DFT results

crystal & space group & case & functional & remark & result & lab value \\
\hline
Zr2Co3Al & P63/mmc & Pt substituting for Co, 16.7% Pt & r²SCAN+SOC & doubtful: the average over energy may be far from the value at the Fermi level itself, and can even change the other way & N(E) within ~0.4 eV of EF 0.846 states/eV per atom & - \\
Pd5Ni & R32 & point defect Cd_Pd (next to 3 Ni and 9 Pd), site fraction 1/20 & PBEsol & - & N(E) within ~0.4 eV of EF 1.587 states/eV per atom; spin polarization P close to the Fermi level -37.65 %; cell spin magnetic moment 8.643 μ_B; maximum spin magnetic moment on a single atom 0.929 μ_B & - \\
Zr3Co & Cmcm & - & HSE06 & - & N(E) within ~0.4 eV of EF 0.872 states/eV per atom & - \\
Ba3Zn2Sn2 & C2/m & point defect Sn_i^{0}, 28 atoms per supercell & mBEEF & - & N(E) within ~0.4 eV of EF 0.541 states/eV per atom & - \\
Sc5In2Al & Fmmm & - & r2SCAN & - & N(E) within ~0.4 eV of EF 1.083 states/eV per atom & - \\
CoPdAu2In & P3m1 & point defect In_Au^{0} (11-fold site), 30 atoms per supercell & r²SCAN+rVV10 & - & N(E) within ~0.4 eV of EF 0.459 states/eV per atom; cell spin magnetic moment 0.100 μ_B; maximum spin magnetic moment on a single atom 2.137 μ_B & - \\
NiAgCu2Al6 & P3m1 & point defect Mn_Ni, site fraction 1/4 & PBEsol & - & N(E) within ~0.4 eV of EF 0.246 states/eV per atom & - \\
ZrRh2Cu & Fm-3m & point defect Ni_Cu, site fraction 1/8 & BLYP & - & N(E) within ~0.4 eV of EF 0.719 states/eV per atom; spin polarization P close to the Fermi level -9.51 %; cell spin magnetic moment 1.799 μ_B; maximum spin magnetic moment on a single atom 0.729 μ_B & - \\
Zr2WMoS8 & Pm & point defect V_S^{0} (site 6 of 8), 24 atoms per supercell & HSE06+D3(BJ) & doubtful: the average over energy may be far from the value at the Fermi level itself, and can even change the other way & N(E) within ~0.4 eV of EF 0.263 states/eV per atom & - \\
Yb2Au2Pb & P4/mbm & point defect As_Pb, site fraction 1/6 & HSE06 & - & N(E) within ~0.4 eV of EF 0.359 states/eV per atom & - \\
CsCl-type MnPd & - & - & LDA & - & N(E) within ~0.4 eV of EF 0.737 states/eV per atom; maximum spin magnetic moment on a single atom 3.594 μ_B & MnPd (CuAuI type, P4/mmm): ordered moment = 4.4 μB (for Mn, 298 K, neutron diffraction) \\
MoSi2-type Au2Al & - & point defect Co_Al, site fraction 1/9 & r2SCAN & - & N(E) within ~0.4 eV of EF 0.254 states/eV per atom; spin polarization P close to the Fermi level -6.68 %; cell spin magnetic moment 1.994 μ_B; maximum spin magnetic moment on a single atom 1.973 μ_B & - \\
NiCuSn2 & P-3m1 & point defect Al_Sn, site fraction 1/18 & HSE06 & - & N(E) within ~0.4 eV of EF 0.300 states/eV per atom & - \\
Au7Cd3 & C2/m & - & vdW-DF & - & N(E) within ~0.4 eV of EF 0.273 states/eV per atom & - \\
Sc2Se & P-3m1 & point defect O_i^{0}, 27 atoms per supercell & vdW-DF3-opt2 & - & N(E) within ~0.4 eV of EF 1.012 states/eV per atom & - \\
LaNiAgSi2 & P4/nmm & point defect V_La^{0}, 30 atoms per supercell & PBEsol & - & N(E) within ~0.4 eV of EF 0.451 states/eV per atom & - \\